DFT results

Compound; Symmetry; System; Method; Electron work function [eV]
Nb3Ru; Cmcm; (001) surface, 9.0 Å film; DFT-PBEsol; 4.46
hexagonal ZnPdY; P-62m; (10-10) surface, 18.7 Å film; hybrid DFT (HSE06); 3.11